Formula  Case  Theory  Remark  Result
Si36N22C28H54 model of a-SiCN:H at 39 at% H  reaction Si-H + HBr → Si-Br + H2 of one molecule with one Si-H bond, at one 1.5 Å bond picked for a low transition state, with the attacked Si bonded to 1 H, 1 N and 2 C, and the leaving H to 1 Si, before the molecule comes  r²SCAN+rVV10  the glass is a bond-switching model  net atomic charge on the attacked Si (Bader) 2.83 e; partial charge (Bader) on the leaving H -0.68 e
fluorosilicate glass (SiOF) with 7% F (modelled as Si36F8O68)  reaction Si-F + H2O → Si-OH + HF of one molecule with one Si-F bond, at one 1.58 Å bond picked for a low product, with the attacked Si bonded to 1 F and 3 O, and the leaving F to 1 Si, at the transition state  r²SCAN+rVV10  the glass is a bond-switching model  net atomic charge on the attacked Si (Bader) 3.27 e; partial charge (Bader) on the leaving F -0.79 e; net Bader charge on the reacting molecule's O -1.41 e; Bader charge on the transferred H atom 0.69 e
glassy SiO2  reaction Si-O + HF → Si-F + H-O of one molecule with one Si-O bond, transition state for attack on a representative 1.62 Å Si–O bond, attacked Si coordinated by 4 O, leaving O by 2 Si at 128° to that bond  r²SCAN+rVV10  a learned potential made the glass  net atomic charge on the attacked Si (Bader) 3.27 e; partial charge (Bader) on the leaving O -1.57 e; net Bader charge on the reacting molecule's F -0.80 e; Bader charge on the transferred H atom 0.69 e
hydrogenated amorphous silicon carbide (SiC:H) with 42% H (modelled as Si40C44H60)  reaction Si-C + NH3 → Si-NH2 + H-C of one molecule with one Si-C bond, at one 1.91 Å bond picked for a low transition state and for a low product, with the attacked Si bonded to 1 H and 3 C, and the leaving C to 1 H and 3 Si at angles of 101°, 103° and 131° to the bond, with the molecule beside it, before it reacts  r²SCAN+rVV10  the glass is a bond-switching model  net atomic charge on the attacked Si (Bader) 2.71 e; partial charge (Bader) on the leaving C -2.04 e; net Bader charge on the reacting molecule's N -1.20 e; Bader charge on the transferred H atom 0.40 e
porous OSG (SiCOH) network of composition Si27C18O45H54 with three Si atoms for every two methyl groups  reaction Si-CH3 + HCl → Si-Cl + CH4 of one molecule with one Si-CH3 bond, single typical site prior to adsorption: bond length 1.84 Å, Si to be attacked with 3 O and 1 C neighbors, departing C with 3 H and 1 Si neighbors at 111°, 111° and 112° to the bond  r²SCAN+rVV10  the glass is a bond-switching model  net atomic charge on the attacked Si (Bader) 3.17 e; partial charge (Bader) on the leaving C -0.77 e
a-SiN:H with 20 at.% H (Si44N62H26 model)  reaction Si-H + CH3OH → Si-OCH3 + H2 of one molecule with one Si-H bond, at one 1.48 Å bond picked as typical, with the attacked Si bonded to 1 H and 3 N, and the leaving H to 1 Si, at the transition state  r²SCAN+rVV10  the glass is a bond-switching model  net atomic charge on the attacked Si (Bader) 3.05 e; partial charge (Bader) on the leaving H -0.43 e; net Bader charge on the reacting molecule's O -1.29 e; Bader charge on the transferred H atom 0.34 e
organosilicate glass (SiCOH) with one methyl group to three Si (modelled as Si30C10O55H30)  reaction Si-CH3 + HCl → Si-Cl + CH4 of one molecule with one Si-CH3 bond, at one 1.84 Å bond picked for a low transition state, with the attacked Si bonded to 3 O and 1 C, and the leaving C to 3 H and 1 Si at angles of 110°, 111° and 112° to the bond, before the molecule comes  r²SCAN+rVV10  the glass is a bond-switching model  net atomic charge on the attacked Si (Bader) 3.15 e; partial charge (Bader) on the leaving C -0.78 e
amorphous SiOCN with 11% H (modelled as Si40O40N18C10H14)  reaction Si-C + HF → Si-F + H-C of one molecule with one Si-C bond, at one 1.98 Å bond picked for a low product, with the attacked Si bonded to 3 O and 1 C, and the leaving C to 2 H and 2 Si at angles of 101°, 102° and 140° to the bond, in the product  r²SCAN+rVV10  the glass is a bond-switching model  net atomic charge on the attacked Si (Bader) 3.27 e; partial charge (Bader) on the leaving C -0.80 e; net Bader charge on the reacting molecule's F -0.85 e; Bader charge on the transferred H atom 0.11 e
hydrogenated amorphous silicon, with 10% H (modelled as H12Si108)  reaction Si-H + H2O → Si-OH + H2 of one molecule with one Si-H bond, at one 1.5 Å bond picked for a low transition state, with the attacked Si bonded to H at 1.50, Si at 2.30, Si at 2.32 and Si at 2.32 Å, and the leaving H to 1 Si, in the product  r²SCAN+rVV10  a learned potential made the glass  net atomic charge on the attacked Si (Bader) 1.03 e; net Bader charge on the reacting molecule's O -1.47 e
Si46N32C26H28 model of a-SiCN:H at 21 at% H  reaction Si-N + HF → Si-F + H-N of one molecule with one Si-N bond, at one 1.79 Å bond picked for a low product, with the attacked Si bonded to 1 H and 3 N, and the leaving N to 3 Si at angles of 89° and 120° to the bond, with the molecule beside it, before it reacts  r²SCAN+rVV10  the glass is a bond-switching model  net atomic charge on the attacked Si (Bader) 2.97 e; partial charge (Bader) on the leaving N -2.31 e; net Bader charge on the reacting molecule's F -0.81 e; Bader charge on the transferred H atom 0.73 e
organosilicate glass (SiCOH) with 25% of its bridges as Si-CH2-Si (Si32C16O48H32 model)  reaction Si-C + H2O → Si-OH + H-C of one molecule with one Si-C bond, at one 1.86 Å bond picked for a low transition state, with the attacked Si bonded to 3 O and 1 C, and the leaving C to 2 H and 2 Si at angles of 110°, 110° and 112° to the bond, before the molecule comes  r²SCAN+rVV10  the glass is a bond-switching model  net atomic charge on the attacked Si (Bader) 3.14 e; partial charge (Bader) on the leaving C -1.50 e
amorphous SiOC (9 at.% C, no H, modeled as Si42C10O64)  reaction Si-O + H2 → Si-H + H-O of one molecule with one Si-O bond, state: pre-reaction complex, site: one bond selected for low TS energy, length: 1.67 Å, attacked Si neighbours: 4 O, leaving O neighbours: 2 Si, bond angle at leaving O: 158°  r²SCAN+rVV10  the glass is a bond-switching model  net atomic charge on the attacked Si (Bader) 3.26 e; partial charge (Bader) on the leaving O -1.63 e; atoms-in-molecules (AIM) net charge of the molecule's attacking hydrogen -0.01 e; Bader charge on the transferred H atom 0.02 e